Simulation summary

[HISS] Cu6 O8 Sc1 (#225), point defect V_Sc^{×}, 60-atom host supercell: density of states N(E) averaged over approximately EF ± 0.4 eV = 0.344 states/eV per atom
[PBEsol] (010)-oriented Ag1 Ga1 Se3 Zn1 surface (#8), slab thickness = 6.0 Å: EA = 4.23 eV
[PET-OMat-S (machine-learned potential)] In1 Pd4 Sc2 Zn1 (#166), point defect Ta_Sc, 1/8 substitution: substitution energy = 1.91 eV
[HSE06] Ti4Fe2Ir4Pd2ZnGa3 (Fmm2): net magnetization = 0.25 μB/atom
[r2SCAN+D3(BJ)] Bi3 S2 Te1 (#164), point defect V_Bi^{×} (next to 6 S), 48-atom host supercell: mean outward relaxation of the nearest neighbours around the defect = 0.153 Å, maximum displacement of a host atom from its unrelaxed position = 0.344 Å
[r2SCAN+rVV10] NiSnSb (R-3m), (0001) surface, 14.1 Å film: calculated band gap Eg = 0.00 eV
[r2SCAN] Ca3 N3 W1 (#176), point defect C_N, 1/12 substitution: density of states N(E) averaged over approximately EF ± 0.4 eV = 0.350 states/eV per atom
[r2SCAN] (100)-oriented Fr1 Li1 Po2 Zn1 surface (#119), slab thickness = 4.6 Å: E_vac − E_VBM = 4.59 eV
[HSE06] Ta2Si3C5 (Cm): calculated band gap Eg = 0.00 eV
[r2SCAN+D3(BJ)-ATM] Sc10Ge3Te3 (P-62m), neutral Ge-on-Te antisite, 32-atom cell: density of states N(E) averaged over approximately EF ± 0.4 eV = 0.733 states/eV per atom
[r2SCAN] Al3 Ga1 La4 O12 (#2): formation energy = -3.45 eV/atom
[r2SCAN+SOC] A15 Ti3Pt: density of states N(E) averaged over approximately EF ± 0.4 eV = 1.162 states/eV per atom
[rMS-RPBEl] IrAl3 (P63/mmc), (0001) surface, 11.6 Å film: density of states N(E) averaged over approximately EF ± 0.2 eV = 0.515 states/eV per atom
[HSE06] Zr2ZnIn (P4/mmm) (remark: doubtful: it includes the strain energy of another functional's geometry): formation energy = -0.31 eV/atom
[HISS] (101)-oriented Au1 Ca4 Pt1 surface (#123), slab thickness = 16.2 Å: calculated band gap Eg = 0.00 eV
[PBEsol] (11-20)-oriented C1 N3 Nb2 Ta2 surface (#164), slab thickness = 6.1 Å: density of states N(E) averaged over approximately EF ± 0.2 eV = 0.581 states/eV per atom
[PBEsol] La2 Mg2 N2 O1 S1 (#6) (remark: doubtful: the cell and its end members may not have kept one structure): E_mix (ref. MgLaNO and MgLaNS, both Pmc21) = 68.07 meV/atom
[HSEsol] (010)-oriented Ga1 N6 Sc5 surface (#12), slab thickness = 14.1 Å: EA = 2.40 eV
[PBEsol] AlB2P2As (I-4m2): lowest zone-center optical phonon frequency (negative if imaginary) = 142.3 1/cm
[r2SCAN] In1 O2 Ti4 Zn1 (#187), point defect Ti_In^{×}, pure-element reservoirs, 32-atom supercell: formation enthalpy = -0.67 eV
[r2SCAN] Al1 Au2 La1 Zn1, slab model of the (100) surface, thickness of about 8 Å, with substitution of the outermost Al by Ga: density of states N(E) averaged over approximately EF ± 0.2 eV = 0.699 states/eV per atom
[PET-OMAD-S (machine-learned potential)] Ge5 Se1 Sn3 Te7 (#1), point defect S_Te (site 2 of 7), 1/14 substitution: substitution energy = -0.20 eV
[HSE06] (101)-oriented Ag1 Co1 Hf4 surface (#123), slab thickness = 9.1 Å: net magnetization = 0.13 μB/atom
[r2SCAN+SOC] (11-20)-oriented Hg1 S3 Zn2 surface (#156), slab thickness = 3.9 Å (remark: doubtful: it includes the strain energy of another functional's geometry): surface energy γ = 0.31 J/m^2